Computed values

Crystal & Case & Theory & Remark & Result \\
\hline
the aqueous equilibrium [Ga(H2O)6]³⁺ + C4H4O5²⁻ ⇌ [Ga(C4H4O5)(H2O)3]⁺ + 3 H2O & ligand, in any protonation state: L-malate & ωB97M-V/C-PCM//B3LYP-D4 with no outer waters & the same calculation in ωB97M-V/SMD missed its lab check & log10 of the binding constant at 25 °C 36.9 \\
reaction Ni(tmeda)Cl2(g) + 3/2 Si2H6(g) → NiSi2(s) + tmeda(g) + SiCl2(g) + 9/2 H2(g) & tmeda: tetramethylethylenediamine & optB88-vdW//rev-vdW-DF2 & this method missed its lab check, putting depositions too far uphill & electronic reaction energy -0.73 eV; reaction free energy with each gas at 1 bar (200 °C) -3.37 eV; reaction free energy with each gas at 1 bar (300 °C) -3.86 eV; reaction free energy with each gas at 1 bar (400 °C) -4.35 eV \\
the gas-phase dissociation BMe2Cl⁻ → BMeCl⁻ + CH3 & - & ωB97M-V//ωB97X-D3(BJ) & not checked against measurements; the ion is at best metastable & dissociation energy at 0 K 3.39 eV \\
solid Ti(C5Me5)(C5H7N2)Cl2 (C5H7N2 has SMILES Cc1cc(C)[n-]n1) & P1̄ molecular crystal with 2 formula units in the primitive unit cell & r2SCAN+rVV10//rev-vdW-DF2 & the same calculation in rev-vdW-DF2 missed its lab check on differences between like compounds & static sublimation energy (no vibrations) 141.1 kJ/mol; sublimation enthalpy at 298 K (estimated as the static energy minus 2RT) 136.1 kJ/mol \\